First-principles data

amorphous HfO2 (6.7 OH nm⁻²) with co-adsorbed WCl4 and Cl from WCl5 dissociation, H2 adsorbed, 1.19 nm² periodic slab model
functional: rev-vdW-DF2//r²SCAN+rVV10
remark: not checked against measurements; one patch of a glass that a learned potential made
adsorption energy for molecular (undissociated) adsorption, negative if favourable: -0.03 eV

bare TiN(100), H2 adsorbed on a full inhibitor layer of N,N-dimethylaniline (bound by PhNMe2 → C8H10N* + ½ H2; 2.2 per nm²), 1.78 nm² cell
functional: rev-vdW-DF2//r²SCAN+rVV10
remark: r2SCAN+rVV10 missed its lab check on layers' densities and losses
adsorption energy for molecular (undissociated) adsorption, negative if favourable: -0.08 eV

alpha-cristobalite SiO2(101) with 4.9 surface hydroxyls per nm² present as single silanols, (cyclopentadienyl)tris(dimethylamido)hafnium adsorbed, 1.63 nm² periodic slab model
functional: rev-vdW-DF2//r²SCAN+rVV10
remark: not checked against measurements
adsorption energy for molecular (undissociated) adsorption, negative if favourable: -1.00 eV